Task: estimate the r2SCAN result for the monoclinic AlHgCsSe3 (101) surface (C2/c, No. 15).
Answer: E_surf 0.1 J m-2

Task: estimate the r2SCAN result for the monoclinic FeTl3S4 (100) surface (C2, No. 5).
Answer: E_surf 0.2 J m-2

Q: What does r2SCAN+rVV10 give for the trigonal NbTi2Te6 (0001) surface (P-31m, No. 162)?
A: The E_surf is 0.2 J m-2.

Q: What does r2SCAN give for the tetragonal GaZn2CuSe4 (110) surface (I-4, No. 82)?
A: The E_surf is 0.5 J m-2.

Task: estimate the r2SCAN result for the cubic CoThSb (110) surface (F-43m, No. 216) (NSP calculation).
Answer: E_surf 1.2 J m-2

Task: estimate the r2SCAN result for the cubic Zn2NiTi (110) surface (Fm-3m, No. 225) (NSP calculation).
Answer: E_surf 1.8 J m-2

Q: What does r2SCAN give for the cubic Zn2Cu9Si2 (211) surface (I-43m, No. 217)?
A: The E_surf is 1.5 J m-2.

Task: estimate the r2SCAN result for the triclinic ordered Cs0.5Li0.5GaSCl2 (110) surface (P1, No. 1).
Answer: E_surf 0.2 J m-2

Q: What does r2SCAN+rVV10 give for the tetragonal WTa2Sb (211) surface (P42/mmc, No. 131)?
A: The E_surf is 2.3 J m-2.

Q: What does r2SCAN give for the trigonal Mg2SrSb2 (0001) surface (P-3m1, No. 164)?
A: The E_surf is 0.6 J m-2.

Task: estimate the r2SCAN result for the (112) surface of GeOS (I212121).
Answer: E_surf 0.7 J m-2

Task: estimate the r2SCAN+rVV10 result for the (531) surface of NF3 (Fd-3) (remark: perhaps lowered by a distortion).
Answer: E_surf 0.0 J m-2

Q: What does r2SCAN+rVV10 give for the trigonal Ga2Hg (01-12) surface (P-3m1, No. 164)?
A: The E_surf is 0.6 J m-2.

Q: What does r2SCAN+rVV10 give for the rhombohedral Sn3Rh2S3 (0001) surface (R-3, No. 148)?
A: The E_surf is 1.2 J m-2.

Task: estimate the r2SCAN+rVV10 result for the (10-1) surface of Na3MgBiSe (Cc).
Answer: E_surf 0.3 J m-2

Q: What does r2SCAN give for the (21-30) surface of BaCo2Al9 (P6/mmm) (no spin)?
A: The E_surf is 1.5 J m-2.